First-principles data

| formula | functional | remark | result |
|---|---|---|---|
| isolated Pb adatom on Nb(110) | RPBE | the same calculation in r2SCAN+rVV10 missed its lab check on barriers | hopping diffusion barrier in the easiest direction 0.148 eV |
| a single Co adatom on Cu(111) with Pb in a quarter of its top layer | GGA-PBEsol | not checked against measurements; the added element's arrangement is assumed | hopping diffusion barrier in the easiest direction 0.627 eV; barrier for exchange with a surface atom 1.091 eV |
| single Nb adatom on bare CoSi2(111), ending in a Si-Co-Si trilayer | RPBE | the same calculation in r2SCAN+rVV10 missed its lab check on barriers | hopping diffusion barrier in the easiest direction 2.174 eV |
| a single Pt adatom on Mo(211) | RPBE | the same calculation in r2SCAN+rVV10 missed its lab check on barriers | hopping diffusion barrier in the easiest direction 0.326 eV; hopping diffusion barrier in the second easiest direction 0.915 eV; barrier for exchange with a surface atom 1.360 eV |
| one Mo adatom on strained Ag(111) (εxx = εyy = +3%) | GGA-PBEsol | not checked against measurements | hopping diffusion barrier in the easiest direction 0.033 eV |
| a single Sn adatom on bare RuAl(110) | rev-vdW-DF2 | the same calculation in r2SCAN+rVV10 missed its lab check on barriers | hopping diffusion barrier in the easiest direction 0.700 eV |
| isolated F adatom on Al(110) | GGA-PBEsol | the same calculation in r2SCAN+rVV10 missed its lab check on barriers | hopping diffusion barrier in the easiest direction 0.182 eV; hopping diffusion barrier in the second easiest direction 0.448 eV |
| a single Pt adatom on Pt(111) under 3% of biaxial tension | RPBE | not checked against measurements | hopping diffusion barrier in the easiest direction 0.413 eV |
| isolated Co adatom on one Rh layer pseudomorphic with Ir(111) | RPBE | not checked against measurements; the added element's arrangement is assumed | hopping diffusion barrier in the easiest direction 0.181 eV |
| a single Ge adatom on Si(111), with one Cl on each top Si atom | rev-vdW-DF2 | the same calculation in r2SCAN+rVV10 missed its lab check on barriers; the adatom is metastable, as it's lower once it enters or rearranges the surface; it may sink or react before it hops | hopping diffusion barrier in the easiest direction 0.626 eV |
| a single Ti adatom on Rh(110) | RPBE | the same calculation in r2SCAN+rVV10 missed its lab check on barriers; the adatom is metastable, as it's lower once it enters or rearranges the surface | hopping diffusion barrier in the easiest direction 0.067 eV; hopping diffusion barrier in the second easiest direction 1.105 eV; barrier for exchange with a surface atom 0.230 eV |
| a single Sn adatom on Mg(0001) | RPBE | the same calculation in r2SCAN+rVV10 missed its lab check on barriers | hopping diffusion barrier in the easiest direction 0.048 eV |
| a single Mg adatom on monolayer 1T-ZrS2 | HSE06//r²SCAN+rVV10 | the same calculation in r2SCAN+rVV10 missed its lab check on barriers; the program warned about an electronic state; may depend on the cell and k-mesh | hopping diffusion barrier in the easiest direction 0.698 eV |
| single Co adatom on the Ta(110) surface whose outermost layer is one-quarter Mo | r²SCAN+rVV10 | not checked against measurements; functionals disagree on its spin; the added element's arrangement is assumed | hopping diffusion barrier in the easiest direction 0.631 eV; barrier for exchange with a surface atom 1.294 eV |
| single Sb adatom on 4H-SiC(0001), with one H on each top Si atom | HSE06//r²SCAN+rVV10 | the same calculation in r2SCAN+rVV10 missed its lab check on barriers; it may desorb before it hops; it has partly or wholly broken a bond of the surface | hopping diffusion barrier in the easiest direction 1.674 eV |
| one Zr atom adsorbed on bare β-Mo2N-type tetragonal W2N(001) | RPBE | the same calculation in r2SCAN+rVV10 missed its lab check on barriers; the surface is metastable, as it has a lower form | hopping diffusion barrier in the easiest direction 0.950 eV |
| a single Ti adatom on monolayer h-BN | rev-vdW-DF2 | the same calculation in r2SCAN+rVV10 missed its lab check on barriers | hopping diffusion barrier in the easiest direction 0.194 eV |
| a single Pd adatom on diamond(111), with one H on each top C atom | HSE06//r²SCAN+rVV10 | the same calculation in r2SCAN+rVV10 missed its lab check on barriers | hopping diffusion barrier in the easiest direction 0.033 eV |
| single Mg atom adsorbed on clean orthorhombic NiSi(010) (Pnma axes, b shortest) | RPBE | the same calculation in r2SCAN+rVV10 missed its lab check on barriers; probably depends on the cell's size; the thin slab distorts; the surface is metastable, as it has a lower form | hopping diffusion barrier in the easiest direction 0.536 eV; hopping diffusion barrier in the second easiest direction 0.978 eV |
| H adatom on single-layer 1T-PtSe2 | r²SCAN+rVV10 | this method missed its lab check on barriers | hopping diffusion barrier in the easiest direction 0.549 eV |
| single Mn adatom on monolayer WS2 under 3% of biaxial tension | GGA-PBEsol | the same calculation in r2SCAN+rVV10 missed its lab check on barriers; a closer site of lower spin may have been missed; functionals disagree on its spin | hopping diffusion barrier in the easiest direction 0.396 eV |
| a single Ag adatom on bare monoclinic ZrO2(-111) | rev-vdW-DF2 | the same calculation in r2SCAN+rVV10 missed its lab check on barriers; the search for paths was incomplete | hopping diffusion barrier in the easiest direction 0.240 eV |